Simulation summary

Task: estimate the r2SCAN-D4//ωB97X-D3(BJ) result for the electron-induced cleavage of a free Ti(NH2)2 molecule into neutral Ti(NH2), the NH2⁺ fragment ion and 2 outgoing electrons (remark: not checked against measurements).
Answer: thermochemical threshold at 0 K 15.05 eV

Task: estimate the scalar-relativistic r2SCAN result for an isolated pair of neutral V and Cs atoms (lowest electronic state found, positive if the Cs end is positive).
Answer: μ at 2.2 Å separation 5.35 D, μ at 2.4 Å separation 5.29 D, μ at 2.6 Å separation 5.32 D and μ at 2.8 Å separation 5.47 D

Task: estimate the harmonic transition-state theory on RPBE//rev-vdW-DF2 result for Ta(HBr)(NH)Br2* → Ta(NH)Br2* + HBr* on the N-terminated ε-TaN(10-11) surface.
Answer: log10(k_f/s⁻¹) at 200 °C 6.8, log10(k_f/s⁻¹) at 300 °C 7.8, log10(k_f/s⁻¹) at 400 °C 8.5 and log₁₀(k_−1/s⁻¹), reverse step, per site with θ = 1 for each reacting adsorbate, T = 300 °C 4.0

Task: estimate the r2SCAN+rVV10 result for the reaction N-SiCl3* + N2H4 → N-SiCl2(NHNH2)* + HCl (co-reactant's ligand exchange; following N-H* + SiCl4 → N-SiCl3* + HCl; the grafted Si is bonded to one NH of the surface) on NH2/NH-terminated β-Si3N4(0001) (6.0 NH2 nm⁻², 6.0 NH nm⁻²) (periodic surface cell, 1.50 nm²) (remark: other bonds change too).
Answer: ΔE_ZPE of the overall reaction, from separated reactants to separated products -0.11 eV